Crystal, Space group, Method, Result
orthorhombic (NH4)2B4O7, No. 43, r2SCAN+rVV10, formation energy from the elements -1.55 eV/atom
orthorhombic NiFeO(AsO4), No. 62, r2SCAN+U, cell volume per atom 11.6 Å^3/atom